scalar-relativistic r²SCAN predicts that the Kr–Tl pair (neutral atoms, isolated) (lowest-lying state found, classical elastic scattering, repulsive part of the interaction, Kr initially at rest, vs. Tl lab kinetic energy) (remark: not checked against measurements) has a nuclear contribution to the stopping cross section at 344 eV of 778 eV Å², a nuclear contribution to the stopping cross section at 1032 eV of 1470 eV Å², a nuclear contribution to the stopping cross section at 3439 eV of 2790 eV Å² and a nuclear contribution to the stopping cross section at 10317 eV of 4560 eV Å².

LAK on r²SCAN geometries gives an O atom (bonded to 1 In, 2 Ga and 1 Zn at 1.91 to 2.23 Å) in low-density non-crystalline InGaZnO4 (mass density 5.53 g/cm³) (pristine, quenched model 6) (remark: such values missed their lab check; a learned potential made the glass) a ¹⁷O QCC (C_Q) of 2.61 MHz.

r²SCAN-D4//PBE0-D3(BJ) gives the gas-phase reaction WH6 → WH5 + H (remark: not checked against measurements) a bond dissociation enthalpy, ΔH_298 of 268.1 kJ mol⁻¹.

r²SCAN ΔSCF gives an O atom (neighbours Ga at 1.81 Å (which has 4 O), In at 2.18 Å (6 O), In at 2.20 Å (5 O); 2.52 Å from the defect) at an O vacancy (charge +2; the missing O was bonded to 3 In and 1 Ga; nearest metals In at 2.2 Å, Ga at 2.2 Å, In at 2.4 Å, In at 2.7 Å and Zn at 3.0 Å) in a-In–Ga–Zn–O with cation ratio In:Ga:Zn = 4:1:1 (remark: not checked against measurements; a learned potential made the glass; includes a lasting rearrangement of the glass; without the cell's charged background, about 0.2 eV higher per unit of positive charge) an O 1s core-level shift (CLS) from the mean O binding energy in the pristine film of 0.28 eV.